Relaxed structures from a DFT study of C on Hf's site near the interface of amorphous HfO2 on amorphous InGaZn4O7

They can include metastable forms and reference structures, such as a clean host or a free molecule. Learned potentials proposed many of the starting structures, and made any amorphous part.

A periodic cell (CGa11Hf39In11O157Zn44, charge +1, net moment 1 μB), relaxed in r2SCAN:
263
Lattice="11 0 0 0 11 0 0 0 26.5684" pbc="T T T"
O 4.382 8.56 0.098
O 2.909 6.396 0.637
O 10.917 7.095 0.589
In 1.515 2.527 0.831
O 9.696 9.497 0.918
O 6.723 8.968 0.964
Zn 0.124 10.789 1.117
Zn 7.314 7.117 1.167
O 6.164 5.543 1.314
O 1.88 9.945 1.279
O 1.198 4.46 1.425
Zn 2.861 8.325 1.446
Zn 5.871 1.786 1.452
O 5.16 10.972 1.532
In 7.957 10.499 1.632
O 10.853 1.578 2.013
Zn 4.412 5.976 1.975
Zn 3.302 0.029 2.11
Zn 10.136 7.901 2.221
O 7.78 1.44 2.325
O 2.635 1.838 2.445
O 5.374 3.264 2.557
Zn 5.507 9.128 2.588
O 8.888 4.118 2.681
Zn 6.918 4.359 2.71
Ga 9.288 2.355 2.785
O 8.396 7.247 2.809
O 4.201 7.769 2.846
Zn 1.443 5.153 3.171
O 3.421 5.394 3.586
O 0.103 6.487 3.639
O 7.032 9.946 3.604
Zn 0.976 1.831 3.691
In 3.732 3.202 3.744
O 10.267 9.16 3.901
O 3.991 10.547 3.956
In 9.028 5.703 4.137
Zn 5.776 0.255 4.369
O 1.707 3.511 4.399
O 9.959 1.861 4.514
O 2.187 8.342 4.529
Zn 8.211 8.727 4.545
O 7.077 4.874 4.628
Ga 3.59 7.002 4.616
Zn 10.161 10.926 4.724
Ga 0.408 7.934 4.752
O 1.27 0.269 5.024
O 5.045 2.062 5.012
Ga 2.751 10.014 5.142
Zn 6.391 3.351 5.498
O 8.274 7.18 5.687
O 5.067 7.364 5.655
Zn 1.055 4.69 5.883
O 10.055 4.945 5.856
Zn 9.583 3.052 6.113
Zn 6.525 6.132 6.11
O 8.876 10.327 6.061
O 2.415 6.082 6.22
O 6.012 10.835 6.357
Ga 1.201 1.345 6.573
O 0.105 7.897 6.553
O 7.783 2.4 6.717
Zn 5.386 8.958 6.708
Zn 4.719 1.319 6.768
O 3.33 9.426 6.833
Ga 7.701 0.479 6.898
O 0.512 3 6.89
O 5.352 4.482 6.895
O 2.882 1.057 7.24
In 9.474 6.554 7.331
Zn 10.247 9.546 7.333
Zn 3.718 5.301 7.486
Zn 2.019 7.662 7.518
O 0.035 0.341 7.597
O 7.63 5.512 7.984
O 6.36 8.319 8.312
In 6.584 3.653 8.449
Ga 2.715 10.455 8.375
O 5.222 2.016 8.52
O 7.698 0.275 8.71
Zn 0.649 3.857 8.694
O 10.69 5.532 8.713
O 9.414 8.383 8.705
O 1.435 9.14 8.719
O 3.507 6.888 8.817
O 2.613 4.156 8.918
Zn 3.351 2.388 9.247
Ga 0.238 0.929 9.345
Zn 4.65 8.357 9.421
Zn 5.763 0.543 9.649
O 2.063 0.814 9.649
In 6.778 6.47 9.624
O 4.2 10.255 9.57
O 10.605 2.577 9.734
In 7.748 9.365 9.743
O 5.393 4.896 10.077
In 10.973 8.935 10.246
Zn 8.373 1.385 10.345
O 10.107 10.881 10.298
O 7.392 3.107 10.422
In 3.344 5.506 10.464
Ga 10.353 5.861 10.468
O 6.134 8.084 10.822
O 8.494 6.093 10.882
O 0.595 7.092 10.964
O 6.995 0.02 11.077
O 4.09 2.097 11.086
In 3.183 0.075 11.437
Zn 5.602 3.342 11.428
O 8.998 8.877 11.446
Zn 8.515 4.223 11.61
Zn 10.911 2.549 11.717
O 10.536 4.482 11.705
O 1.584 9.701 11.767
O 3.769 7.03 11.909
Zn 2.069 7.887 12.05
O 2.449 4.583 12.189
Zn 9.424 10.648 12.172
O 9.181 1.636 12.275
O 1.288 1.4 12.363
Zn 8.331 7.406 12.468
Ga 5.181 8.058 12.487
Zn 2.738 2.633 12.582
O 4.681 9.875 12.572
Zn 6.385 10.885 12.888
Zn 0.759 5.216 13.148
O 5.288 4.031 13.266
O 6.555 7.125 13.352
O 3.865 1.012 13.527
Zn 1.062 10.838 13.474
O 8.267 4.176 13.552
O 1.417 7.107 13.701
O 6.657 1.635 13.807
Ga 8.38 2.34 13.821
Zn 3.556 4.87 13.819
O 10.262 10.021 13.825
Zn 6.598 5.208 13.969
O 9.411 6.833 13.969
Zn 10.784 8.128 14.202
O 7.226 9.676 14.241
O 3.132 2.983 14.473
Zn 4.078 10.292 14.596
O 10.998 4.518 14.71
O 4.548 8.239 14.683
O 2.153 9.721 14.745
Hf 4.984 2.289 14.82
O 9.319 1.531 15.179
Hf 2.626 7.658 15.249
Hf 9.385 5.293 15.299
Hf 8.814 10.454 15.323
Hf 6.633 7.996 15.382
O 3.071 5.705 15.501
O 1.483 0.941 15.617
O 7.211 6.043 15.666
O 4.81 0.643 16.065
O 0.693 8.031 16.096
O 8.508 8.523 16.149
O 5.144 3.78 16.198
O 8.153 3.832 16.177
O 7.593 0.464 16.618
C 1.66 1.664 16.632
O 10.374 10.153 16.556
O 1.559 2.911 16.725
Hf 1.38 10.058 16.725
O 2.979 8.744 17.042
O 5.928 9.029 17.01
O 5.179 6.371 17.12
Hf 8.759 2.163 17.158
O 9.815 6.159 17.172
Hf 3.628 4.882 17.314
Hf 6.692 4.773 17.409
Hf 10.082 8.127 17.41
Hf 5.892 0.053 17.698
O 1.835 0.983 17.78
O 10.134 3.677 17.936
Hf 4.514 7.962 18.166
O 10.111 1.18 18.373
O 7.294 2.877 18.35
O 3.01 6.405 18.54
O 0.529 9.33 18.544
O 5.046 4.349 18.669
Hf 0.648 2.693 18.771
O 7.707 5.919 18.802
O 2.481 3.871 18.926
O 4.67 9.906 18.932
O 8.867 8.693 18.985
O 7.449 0.272 19.112
O 5.05 1.489 19.175
Hf 9.63 5.263 19.199
O 0.259 6.819 19.461
Hf 9.323 10.699 19.622
O 5.637 7.505 19.849
Hf 4.2 3.192 20.093
O 0.25 4.278 20.207
Hf 1.844 5.653 20.151
Hf 7.68 7.69 20.319
Hf 7.244 2.052 20.36
O 8.768 3.663 20.385
Hf 1.042 8.754 20.384
O 0.59 1.809 20.55
O 2.385 10.307 20.56
Hf 4.351 10.984 20.566
O 8.972 1.146 20.946
O 2.639 7.54 20.939
O 9.022 6.397 21.002
O 10.853 10.293 21.039
O 5.881 3.408 21.137
O 3.317 1.653 21.218
O 3.382 4.763 21.282
O 8.325 9.536 21.318
O 6.146 0.56 21.435
Hf 10.052 2.775 21.64
Hf 4.694 7.407 21.708
Hf 1.576 0.667 21.925
O 4.723 9.468 21.888
O 10.97 8.007 22.113
O 6.721 7.975 22.197
O 1.225 5.802 22.319
O 5.688 5.862 22.568
O 7.8 2.567 22.688
Hf 6.607 10.052 22.682
O 1.384 3.002 22.82
Hf 9.959 6.187 22.808
Hf 9.925 9.865 22.88
O 10.766 1 23.009
Hf 6.417 4.061 23.038
O 10.139 4.164 23.078
O 1.607 9.699 23.067
Hf 2.651 4.414 23.165
O 3.668 7.411 23.441
Hf 1.634 7.635 23.39
O 4.474 3.441 23.607
O 8.102 5.476 23.587
O 8.271 10.801 23.627
O 8.954 8.037 23.71
O 2.336 0.935 23.867
O 5.707 0.638 24.229
Hf 7.027 7.113 24.173
O 6.129 8.96 24.511
Hf 0.455 2.304 24.576
O 0.006 6.75 24.582
Hf 7.687 1.458 24.659
O 2.4 5.675 24.75
O 10.716 9.71 24.813
Hf 4.05 1.832 24.871
Zn 9.074 4.074 24.859
O 7.089 3.496 25.013
O 9.491 2.08 25.111
Hf 1.834 10.339 25.101
O 5.578 6.055 25.239
O 2.092 8.323 25.285
O 2.335 2.975 25.462
Hf 3.873 7.082 25.493
O 10.946 4.095 25.635
Hf 9.856 8.122 25.726
O 3.667 10.988 25.794
O 8.134 7.127 25.949
O 0.823 0.879 26.101
Hf 5.551 10.151 26.114
O 7.264 0.381 26.339
Zn 5.872 4.354 26.328
Hf 1.039 5.639 26.349
O 4.989 2.595 26.428

A periodic cell (CGa11Hf39In11O157Zn44, charge +2), relaxed in r2SCAN:
263
Lattice="11 0 0 0 11 0 0 0 26.5684" pbc="T T T"
O 4.369 8.619 0.136
O 10.924 7.125 0.556
O 2.932 6.477 0.678
In 1.46 2.52 0.87
O 6.735 8.962 0.946
O 9.691 9.5 0.883
Zn 7.329 7.114 1.138
Zn 0.121 10.793 1.075
O 6.169 5.553 1.321
O 1.873 9.979 1.346
Zn 5.911 1.8 1.45
O 1.278 4.477 1.49
Zn 2.86 8.366 1.485
O 5.185 10.986 1.529
In 7.97 10.498 1.625
O 10.845 1.571 2.03
Zn 4.413 6.001 1.983
Zn 3.321 0.058 2.11
Zn 10.14 7.92 2.19
O 7.781 1.44 2.328
O 2.634 1.848 2.47
O 5.387 3.269 2.56
Zn 5.52 9.133 2.564
O 8.888 4.121 2.676
Zn 6.923 4.374 2.708
Ga 9.286 2.356 2.793
O 8.405 7.246 2.791
O 4.229 7.782 2.88
Zn 1.47 5.165 3.237
O 3.454 5.398 3.615
O 0.107 6.492 3.631
O 7.05 9.939 3.591
Zn 0.984 1.833 3.711
In 3.736 3.203 3.751
O 10.268 9.158 3.89
O 4.009 10.545 3.951
In 9.049 5.708 4.126
Zn 5.795 0.243 4.363
O 1.722 3.51 4.437
O 9.96 1.86 4.518
O 2.198 8.333 4.542
Zn 8.222 8.722 4.536
O 7.091 4.865 4.623
Ga 3.62 7.013 4.628
Ga 0.413 7.937 4.742
Zn 10.17 10.923 4.714
O 1.281 0.265 5.035
O 5.058 2.05 5.001
Ga 2.763 10.013 5.129
Zn 6.404 3.333 5.485
O 8.267 7.169 5.678
O 5.077 7.353 5.701
Zn 1.059 4.68 5.919
O 10.059 4.944 5.855
Zn 9.586 3.05 6.113
Zn 6.537 6.112 6.117
O 8.886 10.32 6.053
O 2.415 6.079 6.247
O 6.031 10.83 6.356
O 0.096 7.88 6.54
Ga 1.204 1.336 6.585
O 7.789 2.397 6.717
Zn 5.406 8.964 6.719
Zn 4.723 1.301 6.754
O 3.355 9.448 6.824
Ga 7.72 0.476 6.894
O 0.494 2.983 6.9
O 5.362 4.474 6.874
O 2.888 1.086 7.271
In 9.477 6.54 7.333
Zn 10.255 9.532 7.321
Zn 3.725 5.278 7.483
Zn 2.014 7.635 7.515
O 0.052 0.315 7.606
O 7.619 5.516 7.977
O 6.379 8.324 8.342
In 6.599 3.637 8.43
Ga 2.72 10.441 8.367
O 5.24 2 8.509
O 7.728 0.268 8.707
Zn 0.631 3.822 8.706
O 10.658 5.488 8.73
O 9.431 8.361 8.695
O 1.456 9.106 8.704
O 2.604 4.123 8.876
O 3.509 6.87 8.859
Zn 3.341 2.35 9.202
Ga 0.24 0.889 9.359
Zn 4.652 8.351 9.413
Zn 5.792 0.521 9.621
In 6.769 6.44 9.641
O 4.218 10.25 9.553
O 2.061 0.769 9.66
O 10.586 2.532 9.747
In 7.768 9.343 9.727
O 5.38 4.859 10.032
In 10.996 8.886 10.231
Zn 8.392 1.379 10.334
O 10.127 10.82 10.309
O 7.405 3.094 10.41
In 3.329 5.442 10.44
Ga 10.347 5.816 10.49
O 8.484 6.055 10.899
O 0.619 7.04 10.94
O 6.033 7.995 10.851
O 4.072 2.096 11.055
O 7.004 10.981 11.067
In 3.21 0.036 11.42
Zn 5.613 3.311 11.373
O 8.975 8.824 11.434
Zn 8.5 4.194 11.645
Zn 10.916 2.518 11.726
O 10.519 4.447 11.743
O 1.636 9.614 11.741
O 2.379 4.473 12.103
Zn 2.083 7.792 12.055
O 3.761 6.787 12.152
Zn 9.38 10.603 12.154
O 9.177 1.598 12.272
O 1.288 1.365 12.358
Zn 8.313 7.371 12.479
Ga 5.155 7.972 12.548
O 4.683 9.804 12.544
Zn 2.784 2.561 12.608
Zn 6.385 10.834 12.878
O 5.336 4.033 13.179
Zn 0.781 5.132 13.178
O 6.566 7.089 13.395
Zn 1.042 10.761 13.388
O 3.827 0.972 13.458
O 8.285 4.132 13.597
Zn 3.63 5.02 13.623
O 1.374 7.062 13.702
O 6.641 1.606 13.78
Ga 8.369 2.29 13.816
O 10.238 9.987 13.802
Zn 6.615 5.167 13.988
O 9.406 6.787 13.964
Zn 10.757 8.1 14.208
O 7.21 9.642 14.258
O 3.182 3.181 14.359
Zn 4.076 10.284 14.528
Hf 4.943 2.293 14.735
O 4.544 8.253 14.667
O 2.13 9.736 14.716
O 0.029 4.504 14.769
O 9.312 1.511 15.193
Hf 2.615 7.654 15.23
Hf 9.386 5.284 15.33
Hf 8.807 10.412 15.327
O 3.121 5.728 15.416
Hf 6.637 7.967 15.425
O 1.661 1.061 15.617
O 7.219 6.003 15.684
O 4.769 0.641 16.011
O 5.173 3.768 16.11
O 0.689 8.021 16.079
O 8.526 8.492 16.162
O 8.225 3.833 16.26
O 10.401 10.153 16.517
O 7.577 0.444 16.61
C 1.937 1.717 16.638
Hf 1.38 10.078 16.683
O 2.105 2.961 16.794
O 2.959 8.744 17.007
O 5.894 8.999 17.028
O 5.148 6.345 17.102
Hf 8.749 2.11 17.163
Hf 3.53 4.809 17.206
O 9.805 6.123 17.194
Hf 6.637 4.744 17.387
Hf 10.138 8.079 17.453
Hf 5.833 0.022 17.664
O 1.893 0.985 17.787
O 10.263 3.638 18.097
Hf 4.436 7.9 18.169
O 7.246 2.824 18.303
O 10.108 1.102 18.37
O 2.922 6.314 18.422
O 0.56 9.359 18.513
O 4.91 4.253 18.578
Hf 0.689 2.49 18.775
O 7.634 5.888 18.784
O 4.602 9.898 18.911
O 8.855 8.682 18.965
O 7.369 0.216 19.082
O 5.031 1.501 19.195
O 2.244 3.877 19.179
Hf 9.528 5.243 19.246
O 0.225 6.883 19.374
Hf 9.234 10.656 19.638
O 5.585 7.48 19.836
Hf 4.128 3.256 20.134
Hf 1.76 5.71 20.177
Hf 7.121 2.02 20.275
Hf 7.622 7.735 20.309
O 8.593 3.677 20.375
Hf 1.023 8.817 20.367
O 2.317 10.4 20.524
Hf 4.304 10.989 20.544
O 0.508 2.017 20.634
O 10.91 4.674 20.738
O 2.65 7.61 20.757
O 8.868 1.159 20.887
O 8.924 6.446 20.992
O 10.806 10.36 21.034
O 5.841 3.404 21.146
O 3.263 1.688 21.179
O 3.502 4.985 21.229
O 8.281 9.556 21.295
O 6.085 0.57 21.448
Hf 9.839 2.789 21.683
Hf 4.658 7.401 21.691
Hf 1.542 0.73 21.932
O 4.654 9.47 21.885
O 10.925 8.008 22.072
O 6.664 8.021 22.171
O 1.344 5.92 22.36
O 5.741 5.897 22.619
Hf 10.153 5.971 22.571
O 7.871 2.601 22.717
Hf 6.541 10.086 22.722
Hf 9.87 9.878 22.883
O 10.781 1.138 23.006
O 1.678 3.199 22.966
Hf 6.489 4.088 23.008
O 1.577 9.765 23.013
Hf 2.876 4.647 23.185
O 10.271 3.997 23.255
O 3.559 7.277 23.386
Hf 1.539 7.737 23.436
O 8.235 5.496 23.504
O 8.248 10.896 23.575
O 4.579 3.498 23.654
O 2.364 0.975 23.829
O 8.838 8.246 23.767
Hf 7.071 7.112 24.113
O 5.707 0.623 24.247
Hf 0.496 2.472 24.539
O 10.945 6.753 24.48
O 6.04 8.923 24.508
Hf 7.718 1.495 24.703
O 10.747 9.7 24.77
Hf 4.041 1.892 24.883
Zn 9.094 4.147 24.947
O 2.427 5.667 24.884
O 7.138 3.573 25.004
Hf 1.823 10.433 25.075
O 9.501 2.124 25.15
O 5.575 6.115 25.249
O 2.127 8.41 25.268
Hf 3.875 7.15 25.496
O 2.375 2.928 25.595
Hf 9.831 8.118 25.668
O 3.655 0.048 25.808
O 10.952 4.117 25.768
O 8.144 7.056 25.926
O 0.783 0.905 26.067
Hf 5.539 10.182 26.09
O 7.282 0.37 26.339
Zn 5.887 4.416 26.294
O 5.108 2.61 26.406
Hf 1.07 5.647 26.437

A periodic cell (CGa11Hf39In11O157Zn44, charge +3, net moment 1 μB), relaxed in r2SCAN:
263
Lattice="11 0 0 0 11 0 0 0 26.5684" pbc="T T T"
O 4.376 8.558 0.091
O 2.914 6.4 0.64
O 10.915 7.094 0.586
In 1.482 2.497 0.902
O 9.686 9.481 0.923
O 6.702 8.957 0.992
Zn 0.122 10.763 1.123
Zn 7.311 7.115 1.172
O 6.168 5.54 1.321
O 1.887 9.946 1.276
O 1.187 4.454 1.449
Zn 5.896 1.774 1.474
Zn 2.865 8.325 1.454
O 5.166 10.975 1.534
In 7.957 10.474 1.66
O 10.839 1.548 2.042
Zn 4.403 5.969 1.979
Zn 3.306 0.018 2.126
Zn 10.133 7.883 2.227
O 7.763 1.425 2.343
O 2.635 1.816 2.492
O 5.36 3.268 2.541
Zn 5.5 9.113 2.624
O 8.873 4.098 2.688
Zn 6.914 4.356 2.719
Ga 9.276 2.333 2.811
O 8.389 7.225 2.811
O 4.197 7.753 2.855
Zn 1.442 5.144 3.193
O 3.429 5.374 3.595
O 0.098 6.479 3.642
O 7.037 9.925 3.619
Zn 0.966 1.815 3.731
In 3.722 3.193 3.771
O 10.256 9.143 3.908
O 4.008 10.513 3.959
In 9.04 5.686 4.137
Zn 5.785 0.239 4.383
O 1.698 3.506 4.414
O 9.951 1.839 4.533
O 2.188 8.325 4.536
O 7.07 4.846 4.621
Ga 3.589 6.984 4.632
Zn 8.217 8.722 4.581
Zn 10.168 10.902 4.747
Ga 0.409 7.925 4.756
O 1.275 0.247 5.041
O 5.055 2.055 5.006
Ga 2.759 9.995 5.148
Zn 6.416 3.319 5.525
O 8.253 7.145 5.688
O 5.075 7.349 5.66
Zn 1.056 4.678 5.903
O 10.054 4.927 5.859
Zn 9.595 3.032 6.135
Zn 6.522 6.105 6.115
O 8.877 10.288 6.075
O 2.423 6.072 6.228
O 6.018 10.822 6.363
Ga 1.208 1.324 6.592
O 0.098 7.875 6.555
O 7.793 2.378 6.728
Zn 5.392 8.941 6.717
Zn 4.726 1.3 6.769
O 3.335 9.41 6.841
Ga 7.711 0.454 6.908
O 0.517 2.982 6.901
O 5.375 4.487 6.892
O 2.893 1.046 7.252
In 9.481 6.532 7.333
Zn 10.262 9.521 7.36
Zn 3.726 5.284 7.488
Zn 2.026 7.645 7.521
O 0.036 0.32 7.607
O 7.646 5.492 7.99
O 6.38 8.307 8.323
Ga 2.718 10.436 8.384
O 5.237 2.006 8.518
In 6.602 3.637 8.46
O 7.708 0.253 8.719
Zn 0.669 3.833 8.704
O 10.716 5.517 8.706
O 9.431 8.347 8.731
O 1.439 9.111 8.729
O 3.529 6.884 8.832
O 2.634 4.144 8.905
Zn 3.357 2.368 9.237
Ga 0.236 0.905 9.357
Zn 4.671 8.359 9.422
Zn 5.783 0.52 9.639
In 6.784 6.461 9.62
O 4.21 10.249 9.574
O 2.062 0.794 9.651
O 10.606 2.558 9.739
In 7.772 9.345 9.761
O 5.415 4.878 10.071
Zn 8.381 1.363 10.35
In 10.995 8.902 10.273
O 10.11 10.847 10.306
O 7.404 3.086 10.432
Ga 10.347 5.847 10.445
In 3.377 5.493 10.451
O 6.132 8.06 10.839
O 8.5 6.067 10.885
O 0.601 7.044 11.025
O 4.085 2.094 11.083
O 7.009 10.992 11.083
In 3.192 0.076 11.436
Zn 5.611 3.312 11.416
O 9.02 8.842 11.475
Zn 8.52 4.2 11.618
Zn 10.912 2.532 11.714
O 10.547 4.471 11.707
O 1.598 9.689 11.763
O 3.797 6.957 11.999
Zn 2.134 7.903 12.045
O 2.456 4.57 12.15
Zn 9.429 10.628 12.179
O 9.187 1.615 12.282
O 1.29 1.395 12.362
Zn 8.352 7.361 12.47
Ga 5.202 8.044 12.512
Zn 2.739 2.627 12.593
O 4.681 9.864 12.579
Zn 6.392 10.865 12.891
Zn 0.81 5.351 12.969
O 5.296 4.023 13.25
O 6.598 7.111 13.376
O 3.845 1.032 13.526
Zn 1.062 10.842 13.477
O 8.29 4.154 13.564
O 1.427 7.138 13.696
O 6.645 1.623 13.8
Ga 8.368 2.311 13.819
Zn 3.586 4.919 13.756
O 10.265 10.003 13.839
Zn 6.616 5.189 13.939
O 9.503 6.725 13.947
Zn 10.795 8.131 14.227
O 7.213 9.657 14.266
O 3.12 3.034 14.481
O 0.045 4.683 14.592
Zn 4.083 10.304 14.58
O 4.57 8.239 14.679
O 2.163 9.726 14.736
Hf 4.971 2.296 14.802
O 9.322 1.527 15.186
Hf 2.646 7.679 15.254
Hf 8.816 10.428 15.332
Hf 9.301 5.31 15.392
Hf 6.627 7.991 15.412
O 3.073 5.713 15.455
O 1.41 0.938 15.569
O 7.281 6.033 15.656
O 4.8 0.654 16.051
O 0.711 8.039 16.108
O 8.547 8.475 16.127
O 5.156 3.798 16.178
O 8.141 3.809 16.168
O 7.585 0.447 16.605
C 1.518 1.696 16.573
O 1.287 2.925 16.638
O 10.368 10.146 16.578
Hf 1.39 10.088 16.716
O 2.998 8.786 17.029
O 5.941 9.046 17.025
O 5.213 6.415 17.063
Hf 8.745 2.132 17.158
O 9.83 6.154 17.166
Hf 3.648 4.896 17.256
Hf 6.686 4.77 17.42
Hf 10.134 8.137 17.454
Hf 5.873 0.058 17.682
O 1.786 1.056 17.726
O 10.07 3.683 17.929
Hf 4.516 7.982 18.16
O 7.26 2.871 18.323
O 10.083 1.192 18.406
O 3.009 6.426 18.452
O 0.551 9.396 18.548
O 5.053 4.399 18.655
Hf 0.6 2.73 18.79
O 2.499 3.853 18.815
O 7.703 5.929 18.783
O 4.649 9.927 18.934
O 8.855 8.706 18.975
O 7.423 0.268 19.087
O 5.057 1.513 19.177
Hf 9.62 5.27 19.207
O 0.241 6.924 19.396
Hf 9.295 10.693 19.628
O 5.638 7.511 19.836
Hf 4.177 3.225 20.051
O 0.305 4.388 20.088
Hf 1.854 5.731 20.061
Hf 7.185 2.039 20.297
Hf 7.675 7.701 20.316
O 8.77 3.649 20.364
Hf 1.041 8.813 20.387
Hf 4.328 0.011 20.564
O 0.5 1.914 20.619
O 2.36 10.382 20.564
O 2.66 7.604 20.845
O 8.868 1.104 20.965
O 9.015 6.396 20.998
O 10.835 10.347 21.046
O 5.867 3.404 21.128
O 3.289 1.708 21.18
O 3.393 4.841 21.191
O 8.314 9.531 21.314
O 6.12 0.578 21.44
Hf 9.876 2.715 21.738
Hf 4.687 7.428 21.687
Hf 1.552 0.741 21.918
O 4.7 9.481 21.889
O 10.949 8.041 22.099
O 6.704 7.989 22.189
O 1.226 5.868 22.279
O 5.705 5.87 22.559
O 7.851 2.604 22.714
Hf 6.595 10.066 22.678
Hf 9.975 6.202 22.796
O 1.496 3.063 22.923
Hf 9.926 9.874 22.886
O 10.768 1.041 23.046
Hf 6.397 4.066 23.013
O 10.18 4.185 23.06
Hf 2.693 4.534 23.103
O 1.585 9.734 23.056
O 3.616 7.317 23.394
Hf 1.6 7.685 23.394
O 4.471 3.475 23.62
O 8.113 5.46 23.613
O 8.264 10.813 23.629
O 8.945 8.037 23.705
O 2.36 0.949 23.865
O 5.71 0.66 24.239
Hf 7.025 7.121 24.16
O 6.108 8.963 24.502
Hf 0.496 2.346 24.61
O 0.012 6.765 24.573
Hf 7.68 1.435 24.704
Zn 9.076 4.082 24.831
O 2.399 5.64 24.785
O 10.719 9.694 24.808
Hf 4.03 1.857 24.87
O 7.066 3.486 25.008
O 9.483 2.131 25.097
Hf 1.834 10.366 25.103
O 5.575 6.067 25.233
O 2.121 8.35 25.264
Hf 3.856 7.079 25.483
O 2.366 2.909 25.606
O 10.95 4.102 25.641
Hf 9.849 8.119 25.729
O 3.67 0.016 25.806
O 8.112 7.144 25.95
O 0.786 0.866 26.099
Hf 5.537 10.145 26.119
Zn 5.904 4.399 26.316
O 7.282 0.347 26.355
O 5.098 2.605 26.434
Hf 1.044 5.627 26.377
